DFT results

Formula, Space group, Method, Result
Ca4 Cd1 Hg1 Pb2, #166, r2SCAN meta-GGA, Re(ε) at 633 nm -12; imaginary part of the dielectric function at 633 nm 12
Ag12 Al3 Ga1, #123, r2SCAN meta-GGA, average Bader volume of Ag 18.0 Å³; average Bader volume of Ga 15.6 Å³; average Bader volume of Al 11.9 Å³
Cs1 K1 S1 Se2 Sn1, #12, r2SCAN+rVV10, m_e* at 17° from c 0.50 mₑ; b-axis electron effective mass 0.51 mₑ; CB effective mass m_e* at 17° from the a* direction 0.85 mₑ
MgTe (magnesium telluride), #176, r2SCAN+rVV10, effective mass of electrons 0.28 mₑ